Simulation summary

monoclinic Ba₄PdRh₇Cd₄ (space group No. 8) was studied in PET-OMat-S (machine-learned potential), where its volume equals 27 Å³/atom.